Computed values

Within GGA-PBE, rhombohedral TaNb3CP3 (R3m) is found to have a density of 7.793 g/cm³, a mean distance to the nearest neighbour of 2.416 Å, a lattice constant a of 3.358 Å, a lattice constant c of 36.97 Å and a mean distance from the P site to its 6 nearest neighbours of 2.568 Å. Within GGA-PBEsol, orthorhombic MgSeO4 (magnesium selenate) (Cmcm) (remark: without LO-TO splitting) is found to have a highest zone-center phonon frequency of 933 cm⁻¹. cuprite (cuprous oxide) (strained +2.25% in shear between [001] and [110]) was studied in rigid-ion Morse (force field), where its energy relative to the unstrained cell equals 0.405 meV/atom and its shear stress equals 0.446 GPa. Rb5Cl3Br2 (Immm) (on the lattice of K5Cl3Br2) was studied in HSE06@PBE, where its calculated smallest direct gap equals 6.023 eV.